DFT results

Task: estimate the MACE-MPA-0 (machine-learned potential) result for Nb10W [C2/m] (remark: without LO-TO splitting).
Answer: maximum zone-center phonon frequency (no LO-TO splitting) 220 1/cm

Task: estimate the BEEF-vdW result for Zr2NbReS8 [Imm2].
Answer: D(E) averaged from about 0.4 eV below to about 0.4 eV above E_F 0.324 states/eV per atom

Q: What does rSCAN give for Pb₃GeS₂Se₂ [Cmmm] (remark: doubtful: it includes the strain energy of another functional's geometry)?
A: The E_form is -0.50 eV atom⁻¹.

Q: What does GFN1-xTB (tight binding) give for WMo₂S₂Se₄ [Cm] (-3.6% equibiaxial strain in (001), other strain components zero) (remark: doubtful: it relaxed to a cell whose proportions differ from the given one's by over 8%)?
A: The total energy per atom referenced to zero strain is 23.84 meV per atom and the mean biaxial stress (tension positive) is -6.523 GPa.

Q: What does PET-MAD-S 1.6 (machine-learned potential) give for Pd₆AuAg [P4/mmm]?
A: The bulk modulus B_0 is 151 GPa.

Task: estimate the HSE06 result for RbAlPH [P6₃mc].
Answer: bulk modulus B_0 41 GPa

Task: estimate the PET-MAD-S 1.6 (machine-learned potential) result for AlB₄P₅ [R3m].
Answer: C44 92.06 GPa, ν_H 0.197, empirically predicted hardness H_V 16.18 GPa, aggregate compressional wave velocity V_P 9.977 km s⁻¹, polycrystalline shear wave velocity 6.132 km s⁻¹ and θ_D^el 854.2 K

Q: What does MACE-MPA-0 (machine-learned potential) give for LaPtPO [P4/nmm] (remark: doubtful: it relaxed to a cell whose proportions differ from the given one's by over 8%)?
A: The bulk modulus B_0 is 105 GPa.